First-principles data

When Nb₁₄FeIr (space group P4/mmm) is calculated with r2SCAN meta-GGA, the DOS at the Fermi level (SOC included) is 0.82 per eV per atom and the E_coh with spin-orbit coupling is 6.35 eV/atom.
When Y₁₂Ni₆Sn (space group Im3̄) is calculated with r2SCAN meta-GGA, the DOS at the Fermi level (SOC included) is 0.85 per eV per atom.